rhombohedral In2S3 (indium sulfide) (R-3c, #167) | a model fitted to full electron-phonon transport (PBEsol, on bands fitted to HSE06's) | n-type PF_max (averaged over directions, model fitted to full electron-phonon matrix elements): 4.4 μW/(cm K²)
zinc-blende AlSb, carriers: electrons | a model fitted to full electron-phonon transport (PBEsol, on bands fitted to HSE06's, with spin-orbit coupling) | n-type PF_max (averaged over directions, model fitted to full electron-phonon matrix elements): 46 μW/(cm K²)
orthorhombic ZnGeN2 (Pna21) | a model fitted to full electron-phonon transport (PBEsol, on bands fitted to HSE06's) | n-type PF_max (averaged over directions, model fitted to full electron-phonon matrix elements): 12 μW/(cm K²)
cubic intermetallic LiTaIrGa (F-43m, #216), carriers: electrons | a model fitted to full electron-phonon transport (PBEsol, on bands fitted to HSE06's, with spin-orbit coupling) | n-type PF_max (averaged over directions, model fitted to full electron-phonon matrix elements): 33 μW/(cm K²)